LDA predicts that HfV (Pm-3m, #221) (↑↑↓↓) (remark: doubtful) has an energy relative to the parallel start of -30.00 meV per V atom.